compound & case & functional & remark & energy change on moving the solute from a substitutional site in bulk Ir to the most stable segregation site [eV] \\
\hline
Cu at the Ir(111)/TiN(001) coincidence interface & 1.02 nm² of interface per solute atom, surface cell ratio 16:11, relative rotation 4.3°, residual TiN strain 3.6% / 0.3% & DFT-PBEsol & not checked against measurements; an idealized interface, with no sites tried inside the TiN & -0.43 \\
molybdenum at the Σ9 (114)[11̄0] symmetric tilt grain boundary in fcc iridium & one impurity atom per 1.25 nm² & DFT-PBEsol & the same calculation in r2SCAN missed its lab check & -0.41 \\